| Compound | System | Functional | Remark | Binding energy Eb of the fluorine 1s level with respect to the vacuum level of the surface without adsorbates (calibrated to one measured line) [eV] |
|---|---|---|---|---|
| bare monoclinic HfO2(-111) | F atom (bonded to C, and to Hf of the surface) of intact adsorbed hexafluorobutadiene, coverage 0.76 per nm² | r2SCAN ΔSCF on r2SCAN+rVV10 geometries | its lab check passed, but had no case like this; at best metastable, as a reacted form is lower | 691.69 |